DFT results

Formula; Symmetry; Functional; Result
ZnCm2TiO6; #14; r²SCAN; "Ti quadrupolar coupling magnitude 6.55 MHz; max. NQR freq. (Ti) 1.28 MHz"
Ti3NbC2; #166; r²SCAN; "number of electrons in occupied 3d states per Ti atom 2.8; DOS-weighted average of E − E_F over occupied Ti 3d states -2.16 eV; number of electrons in occupied 4d states per Nb atom 4.2; DOS-weighted average of E − E_F over occupied Nb 4d states -2.76 eV; number of electrons in occupied 2p states per C atom 3.3; DOS-weighted average of E − E_F over occupied C 2p states -3.92 eV"
RhPdSn; #62; r²SCAN; "number of electrons in occupied 5p states per Sn atom 2.5; DOS-weighted average of E − E_F over occupied Sn 5p states -4.11 eV"
La4CoRu3Si4; #115; r²SCAN; "perceptual lightness L* 74; CIE a* -3; CIE 1976 b* coordinate 5; C* (CIELAB color) 6"